Calculated properties

cubic V₂Ga₃Y₃O₁₂ (Ia-3d, No. 230) by DFT (r2SCAN) → modulus of elasticity in shear 81 GPa, Young's modulus (Y) 211 GPa